Simulation summary

## Ga3CuTi3 (space group C2/m)
PBEsol results
N(E) within ~0.4 eV of EF: 0.728 states/eV per atom
GH: 65.84 GPa
modulus of elasticity (Hill average): 169.1 GPa
ν_VRH: 0.284
aggregate compressional wave velocity VP: 5.769 km/s
polycrystalline shear wave velocity: 3.167 km/s

## 2H-NiBaO3, Ge atom occupying an O lattice site (Ge_O), 1 in every 18 substituted
DD-r²SCANH results
theoretical largest energy gap near the Fermi level: 1.444 eV
theoretical ε(lowest unoccupied) − ε(highest occupied): 1.444 eV
M_tot per cell: 2 μ_B
maximum site-projected spin moment: 0.956 μ_B

## Sn2GaMg9 (space group P4/mmm), Al atom occupying a Sn lattice site (Al_Sn), 1 in every 8 substituted
sX-LDA results
N(E) within ~0.4 eV of EF: 0.357 states/eV per atom

## (010)-oriented Zr2MnIn2S6 surface (space group C2/m), 10.9-Å-thick slab
HISS results
remark: not the ground state
electron affinity: 4.1 eV

## VTi2Hf2N5 (space group R-3m), neutral Hf on the Ti site (Hf_Ti), 40 atoms per supercell
r²SCAN+SOC results
N(E) within ~0.4 eV of EF: 0.405 states/eV per atom

## In6SSe8 (space group Cm), neutral In monovacancy (V_In) (site 2 of 6), 45-site supercell, all Δμ = 0 relative to the elemental phases
rVV10 results
remark: doubtful: the cells may differ in a second way, such as a distortion that only some of them made, so their differences needn't come from the stated change
formation enthalpy: 2.9 eV

## Nb3W6TaMo2 (space group Immm)
SCAN+rVV10 results
theoretical Eg: 0.0 eV

## InB5N4As2 (space group Cm), neutral B monovacancy (V_B) (site 1 of 5), 36 atoms per supercell
r2SCAN results
theoretical ε(lowest unoccupied) − ε(highest occupied): 0.000 eV

## (100)-oriented Co2ZrAs2 surface (space group P4/nmm), 4.0-Å-thick slab
PBEsol+DMFT results
long-time d-shell moment in the paramagnet (maximum over sites): 0.272 μ_B
instantaneous d-shell moment (maximum over sites): 1.451 μ_B
quasiparticle mass enhancement factor m*/mb: 1.388

## (0001)-oriented Zn3YMg3 surface (space group P6_3/m), 9.1-Å-thick slab
r2SCAN results
average nearest-neighbor distance: 2.693 Å
slab thickness d between the centres of the outermost atoms: 7.431 Å
minimum atomic pair distance r_min: 2.540 Å

## Li3LaAs2, (10-10) film, about 11 Å thick
HSE06 results
theoretical Eg: 0.7 eV

## BaSrCa2Te8 (space group P422)
PET-MAD-S 1.6 (machine-learned potential) results
enthalpy of formation: -1.3 eV atom⁻¹